Calculated properties

We ran scalar-relativistic r2SCAN on a pair of neutral F and Cu atoms in vacuum (unrestricted formalism, lowest electronic state obtained) and found that its net number of unpaired spins at a separation of 0.15 Å is 0.00, its net number of unpaired spins at a separation of 0.2 Å is 0.00, its net number of unpaired spins at a separation of 0.25 Å is 0.00, its net number of unpaired spins at a separation of 0.3 Å is 0.00, its net number of unpaired spins at a separation of 0.35 Å is 0.00 and its net number of unpaired spins at a separation of 0.4 Å is 0.00.

We ran HISS on an O vacancy with added H near the interface of amorphous SiO2 on amorphous InGaZnO4 (model 2) (0.5 Å into the amorphous InGaZnO4 from interface 2) (remark: one site in one model; the glass itself may hold the carrier; the passivant doesn't stay bonded at the defect; includes a wider rearrangement of the stack; the same calculation in HSE06 missed its lab check) and found that its +3/+1 CTL referenced to the VBM of amorphous InGaZnO4 is 3.17 eV.

We ran r2SCAN+rVV10 on rev-vdW-DF2 geometries on an ordered monolayer of the carboxylic acid C13H26O2 (R-COOH → RCOO* + ½ H2, R = dodecyl) on unmodified copper (100) (5.26 × 10¹⁴ molecules/cm², 2 per cell) (remark: not checked against measurements) and found that its reaction energy per molecule relative to the uncoated surface and gas-phase molecules (negative = favorable) is -2.16 eV and its work function of the unfunctionalized surface is 4.66 eV.

When the reaction CHCCHCC* → CHCCH* + C2* on Mo(110) is calculated with r2SCAN+rVV10//rev-vdW-DF2 (remark: the same calculation in rev-vdW-DF2 missed its lab check; the barrier may be too low, as DFT didn't follow the whole path), the activation energy (Ea) relative to the adsorbed reactant state is 0.87 eV.

When wurtzite AlN with In on 8.33% of the cation sites and Lu on 8.33% of the cation sites (stress-free, one quasi-random Al40In4Lu4N48 cell) is calculated with hybrid DFT (HSE06) (remark: the same calculation in r2SCAN+rVV10 missed its lab check), the square of the thickness-mode electromechanical coupling factor kt is 7.8 %.

When η2-CuAl ((110)-oriented single crystal, current direction [1-10], completely diffuse boundary scattering at the surfaces) is calculated with r2SCAN + a Boltzmann size-effect model (remark: not checked against measurements; its bulk resistivity comes from a calculation that missed its lab check), the ρ(295 K) of a square wire, w = h = 5 nm is 34.7 micro-ohm cm, the ρ(295 K) of a square wire, w = h = 10 nm is 20.6 micro-ohm cm and the ρ(295 K) of a square wire, w = h = 20 nm is 13.1 micro-ohm cm.

When gaseous SiCl3(dmp) (dmp: 3-dimethylaminopropyl) is calculated with PBE0-D3(BJ), the dipole moment of the molecule, μ is 3.60 D, the energy of the highest occupied molecular orbital is -6.71 eV, the calculated HOMO–LUMO gap is 6.34 eV, the zero-point vibrational energy is 458.3 kJ mol⁻¹, the absolute entropy at 298 K (standard state) is 475 J/(mol K) and the strongest IR band position (harmonic) is 2963 cm⁻¹.

When a Si atom (bonded to 4 N at 1.71 to 2.03 Å; 2.7 Å from the defect's centre; 2.1 Å into the amorphous Si3N4 from the interface) at an O vacancy (charge +2; 0.4 Å into the amorphous Si3N4 from the interface) in a stack of SiO2 over Si3N4 is calculated with PBEsol ΔSCF on HSE06 geometries (remark: atoms' shifts narrowly missed their lab check; one small model of the interface; the frozen core made Si's shifts 12% too large in test molecules), the Si 2p core-electron binding energy shift (ΔCEBE), zeroed at the interior average of the amorphous Si3N4 film without the defect is 1.85 eV, the initial-state term of the Si 2p XPS chemical shift, measured from the mean peak position within the amorphous Si3N4 layer of the model without the defect is 1.93 eV and the Si 2p binding energy shift arising from final-state effects, relative to the average line inside the amorphous Si3N4 in the absence of the defect is -0.08 eV.

When the reaction O-H* + HfCp2Cl2 → O-Hf(C5H5)Cl2* + CpH (HfCp2Cl2 = dichlorobis(cyclopentadienyl)hafnium) at a full inhibitor layer of butanethiol (bound by BuSH + OH* → C4H9S* + H2O; 3.3 per nm²), less one molecule per cell, on amorphous HfO2 with 6.7 OH per nm² (1.19 nm² cell) is calculated with optB88-vdW//r2SCAN+rVV10 (remark: not checked against measurements; from a constrained structure, not a true saddle; one patch of a glass that a learned potential made), the apparent barrier (transition state vs. separated reactants) is 0.14 eV, the surface reaction barrier starting from the adsorbed state is 1.21 eV and the transition-state energy difference between the inhibited and uninhibited surfaces (inhibited − uninhibited, each at its best site) is 0.87 eV.

When an O atom (bonded to 1 In, 1 Ga and 1 Zn; to 1 In, 1 Ga and 2 Zn without the defect; 3.18 Å from the defect) at an O vacancy (charge +2; the missing O was bonded to 1 In and 2 Ga; nearest metals Ga at 2.1 Å, In at 2.4 Å, Ga at 2.5 Å, Ga at 3.2 Å and Ga at 3.4 Å) in amorphous indium gallium zinc oxide with an atomic ratio of In:Ga:Zn = 1:2:1 is calculated with LAK on r2SCAN geometries (remark: such values missed their lab check; a learned potential made the glass), the ¹⁷O quadrupole coupling C_Q (eQV_zz/h) is 2.29 MHz.

When a free-standing (001) film of 12 cation layers cut from polar orthorhombic (Pca21) Hf0.5Zr0.5O2 (polar axis c, Hf and Zr in alternate planes, with 2 H2O taken up on each face and 1 × (H⁺ taken off on the positive face and H⁺ added on the negative face) per 26 Å² cell) is calculated with one-shot HSE06 on r2SCAN+rVV10 orbitals and geometries (remark: not checked against measurements; rough, as the bare film leaves this phase), the ΔE_ads per cell for H2O on the clean film (negative for exothermic adsorption) is -5.237 eV.

When gaseous SnS2 (name: tin disulfide) is calculated with binary-encounter-Bethe (BEB) theory on Hartree-Fock orbitals with an ωB97M-V threshold (remark: not checked against measurements), the position of the maximum in the electron ionisation cross-section is 56 eV.

When the gas-phase ion-pair formation e⁻ + InMe2(OMe) → InMe(OMe)⁺ + CH3⁻ + e⁻ is calculated with ωB97M-V//ωB97X-D3(BJ) (remark: not checked against measurements), the thermochemical reaction threshold ΔE(0 K) is 9.19 eV.

We ran hybrid DFT (HSE06) on interstitial Ta (Ta_i) in diamond cubic silicon (space group No. 227) (charge +1, spin 1, about C3v symmetry, nucleus: Si with 4 Si at 2.35 to 2.44 Å and 1 Ta at 2.75 Å, 2.75 Å from the atom with the most spin, mean of 3 alike) (remark: the ground state is unsure; sensitive to the k-mesh; the isotropic part lacks core polarization) and found that its isotropic hyperfine constant a(²⁹Si) is -4.57 MHz and its anisotropic ²⁹Si hyperfine constant b (A∥ = a + 2b) is -7.39 MHz.

We ran PBEsol ΔSCF on r2SCAN+rVV10 geometries on a C atom (bonded to 3 F and C) of intact adsorbed CF3COOH on bare α-Al2O3(0001) (coverage 0.73 per nm²) (remark: not checked against measurements; at best metastable, as a reacted form is lower; a bond of the surface opens; less sure, as electrons probably drifted into a level that the hole pulls down) and found that its C 1s core-level shift with respect to C bound to 3 F and another C in gaseous CF3COOH is -1.60 eV.

We ran DFT (r2SCAN) on an O atom (bonded to 2 In, 1 Ga and 1 Zn at 1.83 to 2.33 Å) in amorphous indium gallium zinc oxide with an atomic ratio of In:Ga:Zn = 10:1:1 (quenched sample no. 2, free of defects) (remark: such values missed their lab check; a learned potential made the glass) and found that its ¹⁷O quadrupole coupling C_Q (eQV_zz/h) is 3.42 MHz and its EFG asymmetry parameter η is 0.36.